Simulation summary

HfO2/SiO2 gate stack on Si(001), O atom (bonded to 1 Si at 1.66 Å and 2 Hf at 2.14 to 2.44 Å; 1.7 Å from the defect's centre; 0.4 Å into the amorphous HfO2 from the SiO2/HfO2 interface nearest the channel's upper face) at an O vacancy (charge 0; 0.1 Å into the amorphous HfO2 from the SiO2/HfO2 interface nearest the channel's upper face) in a stack by r²SCAN ΔSCF on HSE06 geometries (remark: atoms' shifts narrowly missed their lab check; one small model of the interface; includes a wider rearrangement of the stack; atoms move off their sites; a final state kept from drawing electrons into an empty level; includes this model's interface dipole) -> core-level O 1s binding-energy shift (relative to the mean line inside the amorphous SiO2 on the channel's upper face without the defect) -1.14 eV